Calculated properties

Q: What does ωB97M-V//r2SCAN+rVV10 give for the reaction Zr(OCH3)3* + CH3OH(g) → Zr(OCH3)4* + H* (on O) at a top Zr atom (originally bonded to 6 O) on bare monoclinic ZrO2(-111) (1.33 nm² cell) (remark: not checked against measurements; a state may be metastable)?
A: The ΔE_uptake of the ligand is -0.86 eV.